DFT results

half-Heusler PtYbSb, neutral N in an interstitial position, simulation box of 24 atoms by HSE12 => DOS near E$_F$ (about ±0.4 eV) 0.484 states/eV per atom